Calculated properties

Within HSE, Cd4Hg6Se4TeS5 (space group Pm) (remark: doubtful: it includes the strain energy of another functional's geometry) is found to have an energy of mixing from Cd2Hg3Se2Te3 and Cd2Hg3Se2S3 in the R3m structure of 19.19 meV/atom. Within HSE, Cd4Hg6Se4Te5S (space group Pm) (remark: doubtful: it includes the strain energy of another functional's geometry) is found to have an energy of mixing from Cd2Hg3Se2Te3 and Cd2Hg3Se2S3 in the R3m structure of -4.728 meV/atom.